compound	symmetry	case	method	remark	result
Sr<sub>23</sub>BeHf<sub>4</sub>O<sub>32</sub>	Cm	-	DFT-PBEsol	-	mass per unit volume 5.32 g/cm3; decomposition energy (negative if stable) 47 meV/atom
SrRh<sub>4</sub>Sb<sub>2</sub>	P4<sub>2</sub>/mnm	-	DFT (r2SCAN)	-	enthalpy of formation -0.55 eV atom⁻¹
ordered PdIn<sub>0.5</sub>Al<sub>0.5</sub>	Fm-3m	-	DFT (r2SCAN)	-	shear modulus of elasticity 34 GPa; modulus of elasticity in tension 94 GPa
CsZn4P3	P4/mmm	-	DFT (r2SCAN)	-	mass per unit volume 4.72 g/cm3; decomposition energy (negative if stable) -45 meV/atom; cohesive energy per atom 2.51 eV atom⁻¹
Ba12V4O19	C2	-	DFT (r2SCAN)	-	mass per unit volume 5.70 g/cm3; decomposition energy (negative if stable) 16 meV/atom; cohesive energy per atom 5.65 eV atom⁻¹; N(E<sub>F</sub>) 0.26 per eV per atom
SrZnOSe	P6<sub>3</sub>mc	-	hybrid DFT (HSE06)	-	theoretical band gap 3.14 eV
ZrNi4Zn	F-43m	(110) surface, no spin	RPBE	-	surface energy σ 1.80 J m⁻²
indium(III) chloride	Cmcm	-	DFT (r2SCAN)	-	bulk elastic modulus 27 GPa
ZrOTe	P4/nmm	-	hybrid DFT (HSE06)	-	theoretical E<sub>g</sub>^dir 1.52 eV
Ca<sub>3</sub>AlAs<sub>3</sub>	Pnma	-	DD-r2SCANH with spin-orbit coupling	-	theoretical band gap 1.53 eV
(131)-oriented Sc<sub>5</sub>TiN<sub>6</sub> surface	C2/m	-	RPBE	-	adsorption energy of intact NH<sub>3</sub> (RPBE) -0.37 eV
(111)-oriented Ti<sub>3</sub>Ir<sub>3</sub>Al<sub>2</sub> surface	P4/mmm	-	DFT (r2SCAN)	-	surface energy σ 2.18 J m⁻²
Sr7CuRu8F48	P1	-	DFT (r2SCAN)	-	enthalpy of formation -2.74 eV atom⁻¹
Ca<sub>8</sub>Mn<sub>3</sub>N<sub>8</sub>	C2/m	-	DFT (r2SCAN)	-	enthalpy of formation -0.99 eV atom⁻¹
LaAuS<sub>2</sub>	Pnnm	-	DFT (r2SCAN)	-	cell volume per atom 25.8 A^3/atom
Ag<sub>2</sub>InBSe<sub>4</sub>	I-4	Co<sub>i</sub>	r2SCAN, against HSE06's band edges	-	position of the defect's donor level below E<sub>CBM</sub> 0.34 eV; deepest defect level measured from the nearest band edge 0.36 eV
(131)-oriented m-lithium zirconate surface	-	-	DFT (r2SCAN)	-	surface energy σ 0.98 J m⁻²
TaNb4C4	I4/m	-	DFT (r2SCAN)	-	mass per unit volume 9.02 g/cm3; cohesive energy per atom 7.77 eV atom⁻¹; N(E<sub>F</sub>) 0.34 per eV per atom
BiPd2Te2	P63/mmc	-	r2SCAN+rVV10	-	net magnetization 0.00 μ_B/atom
K<sub>2</sub>Cu<sub>2</sub>ThS<sub>4</sub>	C2/m	V<sub>Cu</sub><sup>0</sup>	DFT (r2SCAN)	-	M<sub>tot</sub>(with vacancy) − M<sub>tot</sub>(pristine) 0.02 μ_B
Y6Pd2C	P21/c	(011) surface	the study of adsorption in HSE06 (starting from r2SCAN's structures)	-	ΔE<sub>ads</sub>(CO) at the HSE06 level -2.59 eV
Mg<sub>2</sub>HgSe<sub>3</sub>	Cc	-	r2SCAN+rVV10	-	theoretical E<sub>g</sub>^dir 1.72 eV
Cu<sub>4</sub>ZrTe<sub>4</sub>	I-42m	-	DFT (r2SCAN)	another defect is cheaper	minimum swap energy ΔE<sub>swap</sub> over pairs of unlike atoms 2.27 eV
Sc<sub>7</sub>SiS<sub>5</sub>	Cmcm	-	DFT (r2SCAN)	-	mass per unit volume 3.48 g/cm3; decomposition energy (negative if stable) 15 meV/atom; cohesive energy per atom 5.45 eV atom⁻¹; N(E<sub>F</sub>) 0.63 per eV per atom